Calculated properties

| compound | symmetry | method | remark | ΔE_mix vs. P-6m2 BaPtSn and P-6m2 LaPtSn [meV atom⁻¹] |
|---|---|---|---|---|
| BaLa2Pt3Sn3 | R32 | hybrid DFT (HSE06) | doubtful: the cell and its end members may not have kept one structure | 40.34 |
| intermetallic Ba2LaPt3Sn3 | R32 | LAK | doubtful: the cell and its end members may not have kept one structure | 38.25 |